Simulation summary

hybrid DFT (HSE06) run on Ga₂S₄Sr [Cccm] finished: calculated band gap = 3.86 eV; vs lab value: Ga2S4Sr (orthorhombic, Fddd): band gap 4.4 eV
DFT-PBEsol run on La3Ge [P42/n] finished: volume = 29.7 Å³/atom
DFT (r2SCAN) run on CoO₆RuSr₂ [C2/m] finished: volume = 11.9 Å³/atom
r²SCAN+U run on K₂O₈V₃ fresnoite finished: energy of formation = -2.46 eV/atom